First-principles data

According to PET-OMat-S (machine-learned potential), monoclinic Fe7Co5Ni2 (P2/m, No. 10) has a formation energy of -0.02 eV/atom. According to r²SCAN, monoclinic Al2TaSbO8 (P2, No. 3) has a formation energy of -2.81 eV/atom. According to PBEsol, Sr3Nb2ZrO9 (P-3m1) has a formation energy of -3.09 eV/atom. At the LDA level, orthorhombic MnCoPtNi (Pmmm, No. 47) shows a formation energy of -0.09 eV/atom. At the PET-OMat-S (machine-learned potential) level, rhombohedral Cd2Zn3S4Se (R3m, No. 160) shows a formation energy of -0.70 eV/atom. According to optB88-vdW, monoclinic Ru2Ir (C2/c, No. 15) has a formation energy of -0.05 eV/atom. At the PBEsol level, Ir2TlSi2 (P-3m1) shows a formation energy of -0.03 eV/atom. According to r²SCAN, tetragonal TaWSe8 (P422, No. 89) has a formation energy of -0.37 eV/atom. According to MACE-MPA-0 (machine-learned potential), trigonal ZrSi3C4 (P3m1, No. 156) has a formation energy of -0.10 eV/atom. According to PBE, monoclinic ordered Al0.5Ga0.5As (Cm, No. 8) (Cm order with 50% unlike pairs) (remark: doubtful: it includes the strain energy of another functional's geometry) has a formation energy of -0.40 eV/atom. At the r²SCAN level, rutile GeO2 (P42/mnm) (started as rutile) (remark: doubtful: it includes the strain energy of another functional's geometry) shows a formation energy of -1.81 eV/atom. As measured, it has a formation enthalpy of -580 kJ/mol (tetragonal, 298 K). According to PBE, VMn2As12 (C2/c) has a formation energy of -0.11 eV/atom. At the SevenNet-l3i5 (machine-learned potential) level, rhombohedral Pb2ZrHfO6 (R3m, No. 160) shows a formation energy of -2.50 eV/atom. According to SevenNet-0 (machine-learned potential), Ti2Mo2C3Si (P63/mmc) has a formation energy of -0.50 eV/atom. At the PET-OMat-S (machine-learned potential) level, tetragonal AlNbCo6 (P4/mmm, No. 123) shows a formation energy of -0.17 eV/atom. According to BLYP, Ca2BiNbO6 (P4/mmm) has a formation energy of -2.25 eV/atom. At the PBE level, rhombohedral BiLaO3 (R3c, No. 161) (remark: doubtful: it includes the strain energy of another functional's geometry) shows a formation energy of -2.13 eV/atom. At the r²SCAN level, Pb2BiNbO6 (P4/mmm) (remark: doubtful: it includes the strain energy of another functional's geometry) shows a formation energy of -1.58 eV/atom. At the LDA level, monoclinic Cu2Ga2SSe3 (C2, No. 5) shows a formation energy of -0.54 eV/atom. At the PBE level, hexagonal Li3Ca2Ni (P63/mmc, No. 194) shows a formation energy of 0.02 eV/atom. At the SCAN level, trigonal SrZn2As2 (P-3m1, No. 164) (remark: doubtful: it includes the strain energy of another functional's geometry) shows a formation energy of -0.75 eV/atom. According to LAK, trigonal TiNbAlC (P-3m1, No. 164) (P-3m1 order with 17% unlike pairs) (remark: doubtful: it includes the strain energy of another functional's geometry) has a formation energy of -0.70 eV/atom. According to AM05, tetragonal TaMoC2 (P4/mmm, No. 123) has a formation energy of -0.31 eV/atom. According to PBE, cubic Li4OS (P-43m, No. 215) has a formation energy of -1.34 eV/atom.